{"compound": "hexagonal Ge2 La1 Pd3", "space_group": "P6/mmm", "method": "DFT (r2SCAN)", "mass density [g/cm^3]": 8.93, "atomization energy per atom [eV per atom]": 4.67, "total DOS at the Fermi energy [per eV per atom]": 0.93}
{"compound": "tetragonal Ag1 Li1 Te2 Tl2", "space_group": "P-4m2", "method": "r2SCAN+rVV10", "net magnetization [μ_B/atom]": 0.00}
{"compound": "tetragonal Ge1 Mn1 Rh2", "space_group": "I4/mmm", "method": "DFT (r2SCAN)", "maximum on-site magnetic moment [μ_B]": 3.90, "μ0M [T]": 1.05, "abs((N_↑ − N_↓)/(N_↑ + N_↓)) at EF [%]": 71, "lab value": "Ge1 Mn1 Rh2 (L2_1 Heusler, Fm-3m): saturation moment per atom 1.16 μB"}
{"compound": "orthorhombic Ba1 Mo3 N2 O3", "space_group": "Pmna", "method": "DFT (r2SCAN)", "average volume per atom [A^3/atom]": 12.4}